crystal & space group & functional & N$_v$*K* (electrons, G_0W_0) & smallest principal electron effective mass (G₀W₀) [mₑ] & G0W0 electron effective mass along the heaviest direction [mₑ] & assured electron complexity factor (G0W0) & assured conduction-band density of states effective mass in the G0W0 approximation [mₑ] \\
\hline
ordered CdTe$_{0.25}$Se$_{0.75}$ & Pmm2, No. 25 & G0W0@r2SCAN & 0.9 & 0.11 & 0.11 & 0.9 & 0.11 \\
PbTi$_2$O$_6$ (lead titanium oxide) & C2/m, No. 12 & G0W0@r2SCAN & 1.2 & 0.42 & 1.53 & 1.2 & 0.78 \\
SrNb$_2$O$_4$ (strontium niobium oxide) & Pbcm, No. 57 & G0W0@r2SCAN & 6.6 & 0.73 & 0.91 & 4.5 & 2.14 \\
Ba$_3$In$_2$O$_6$ (barium indium oxide) & I4/mmm, No. 139 & G0W0@r2SCAN & 1.1 & 0.28 & 0.80 & 1.1 & 0.37 \\
Ag2HgSnTe2S2 & C2, #5 & G0W0@r2SCAN & 0.8 & 0.06 & 0.10 & 0.8 & 0.07 \\
ZrSnS$_3$ (zirconium tin sulfide) & Pnma, No. 62 & G0W0@r2SCAN & 4 & 0.29 & 5.06 & 4 & 1.90 \\
ilmenite-type zinc metatitanate & - & G0W0@r2SCAN & 7.7 & 2.90 & 6.37 & 7.5 & 10.54 \\
AIS (AgInS$_2$) & Pna2$_1$, No. 33 & G0W0@r2SCAN & 0.9 & 0.16 & 0.17 & 0.9 & 0.16 \\
Na$_2$TiGeO$_5$ & P4/nmm, No. 129 & G0W0@r2SCAN & 1.6 & 2.43 & 8.44 & 1.6 & 3.71 \\
ZnAl$_2$GeN$_4$ & Pmn2$_1$, No. 31 & G0W0@r2SCAN & 1 & 0.26 & 0.27 & 1 & 0.26 \\
Ag$_2$SiS$_3$ & P2$_1$/c, No. 14 & G0W0@r2SCAN & 1 & 0.24 & 0.29 & 1 & 0.25 \\
bismuth pyrotitanate (Bi$_2$Ti$_2$O$_7$) & Fd$\bar{3}$m, No. 227 & G0W0@r2SCAN & 3.6 & 0.69 & 0.69 & 3.6 & 1.63 \\